First-principles data

Q: What does DFT-r2SCAN give for the Si_Zr–O_i complex in monoclinic ZrO2 (charge -2, on the O site with 3 Zr at 2.05 to 2.16 Å, atom: Zr with 8 O at 2.05 to 2.36 Å, 1.9 Å from the defect)?
A: The Zr Bader charge q (ground state) is 2.65 e and the defect-induced change in the Bader charge on zirconium is -0.01 e.